formula	system	functional	remark	result
Al at the Σ13 (431)[-111] symmetric tilt grain boundary in fcc Cu	substituting for Cu, 1.02 solute atoms per nm²	r2SCAN + Landauer transport	this method missed its lab check on pure metals' clean boundaries; may not be converged	segregation-induced change in GB specific resistance -0.002 fΩ m²; area-specific resistance 0.139 fΩ m²; electron reflection coefficient R (mean) 13.9 %; ballistic Landauer conductance per unit area 0.9967 ×10¹⁵ S/m²
Ta at the Σ3 CSL twist boundary on the (110) plane of bcc Mo	occupying Mo lattice sites, 1.19 solutes per nm²	r2SCAN + Landauer transport	this method missed its lab check on pure metals' clean boundaries; the solute hardly binds there; the solute's site lies off the boundary plane; may not be converged	segregation-induced change in GB specific resistance 0.023 fΩ m²; area-specific resistance 0.783 fΩ m²; electron reflection coefficient R (mean) 47.5 %; ballistic Landauer conductance per unit area 0.6070 ×10¹⁵ S/m²
Al at the (221)[1-10] Σ9 STGB of fcc Ir	occupying Ir lattice sites, 2.25 solutes per nm²	PBEsol + Landauer transport	the same calculation in r2SCAN missed its lab check on pure metals' clean boundaries; may not be converged	segregation-induced change in GB specific resistance 0.179 fΩ m²; area-specific resistance 0.789 fΩ m²; electron reflection coefficient R (mean) 61.0 %; ballistic Landauer conductance per unit area 0.7723 ×10¹⁵ S/m²
S-decorated (10-12)[1-210] symmetric tilt grain boundary in hcp Ru	occupying Ru lattice sites, 2.92 solutes per nm²	PBEsol + Landauer transport	the same calculation in r2SCAN missed its lab check on pure metals' clean boundaries; may not be converged	segregation-induced change in GB specific resistance 0.083 fΩ m²; area-specific resistance 0.627 fΩ m²; electron reflection coefficient R (mean) 52.0 %; ballistic Landauer conductance per unit area 0.8299 ×10¹⁵ S/m²
Ni-site Al in the asymmetrical (1 -4 1)/(-11 -4 5) GB (Σ27, 35.4°) of NiAl with the CsCl structure	antisites at 3.83 at./nm² in the lowest-energy distribution found	r2SCAN + Landauer transport	this method missed its lab check on pure metals' clean boundaries; includes any change in the boundary's own structure	segregation-induced change in GB specific resistance 0.232 fΩ m²
B interstitial at the Σ5 (210)[001] symmetric tilt GB of CsCl-structured RuAl	number of solute atoms per unit GB area = 0.84 nm⁻²	r2SCAN + Landauer transport	this method missed its lab check on pure metals' clean boundaries; may not be converged	segregation-induced change in GB specific resistance 0.11 fΩ m²; area-specific resistance 1.92 fΩ m²; electron reflection coefficient R (mean) 72.0 %; ballistic Landauer conductance per unit area 0.3747 ×10¹⁵ S/m²
C at the [1-10]-tilt Σ11 (113) symmetric grain boundary in fcc Rh	interstitial site, solute coverage 2.78 atoms/nm²	LAK + Landauer transport	the same calculation in r2SCAN missed its lab check on pure metals' clean boundaries	segregation-induced change in GB specific resistance 0.045 fΩ m²; area-specific resistance 0.231 fΩ m²; electron reflection coefficient R (mean) 35.5 %; ballistic Landauer conductance per unit area 1.538 ×10¹⁵ S/m²
S substituting for Si at the Σ5 (310)[001] symmetric tilt grain boundary in fluorite CoSi2	1.12 solute atoms per nm²	LAK + Landauer transport	the same calculation in r2SCAN missed its lab check on pure metals' clean boundaries; a lower structure may exist; may not be converged	segregation-induced change in GB specific resistance 0.28 fΩ m²; area-specific resistance 2.75 fΩ m²; electron reflection coefficient R (mean) 68.4 %; ballistic Landauer conductance per unit area 0.2486 ×10¹⁵ S/m²